DFT results

Formula & Space group & Theory & Remark & v$_{t}$ (polycrystal) [km s⁻¹] & Elastic Debye temperature θ$_{D}$ [K] \\
\hline
ordered Mg$_{0.5}$Hg$_{0.5}$S & Pmc2$_{1}$, orthorhombic & PBEsol & - & 1.803 & 210.2 \\
VRbOBr$_{3}$Cl & P1, triclinic & PET-OMat-S (machine-learned potential) & doubtful: it relaxed to a cell whose proportions differ from the given one's by over 8% & 0.980 & 100.8 \\